Computed values

Ba3Zn7O10 (space group Pnnm)
functional: r2SCAN
average volume per atom: 13.6 Å3/atom